Formula	Space group	Theory	Remark	Heat of formation [eV per atom]
AgLi2N	P4/mmm	DFT (PBE)	doubtful: it includes the strain energy of another functional's geometry	-0.10